First-principles data

| Formula | Symmetry | Case | Method | Distance between Mo and its nearest neighbor S in the 0 charge state [Å] | Displacement of Mo from the lattice site in charge state 0 [Å] | Distance between Mo and its nearest neighbor S in the -2 charge state [Å] | Displacement of Mo from the lattice site in charge state -2 [Å] |
|---|---|---|---|---|---|---|---|
| stibnite antimony trisulfide | Pnma | substitutional Mo on the Sb site, at the 4c position, 5 × S at ⟨d⟩ = 2.70 Å | DD-RSH-CAM | 2.43 | 0.29 | 2.44 | 0.28 |